Simulation summary

Ag$_4$Pd$_3$ (Immm) by PET-MAD-S 1.6 (machine-learned potential) -> energy of formation -0.04 eV per atom
Sr$_2$Cs$_2$STe$_2$ (C2/m) by PET-MAD-S 1.6 (machine-learned potential) -> energy of formation -1.68 eV per atom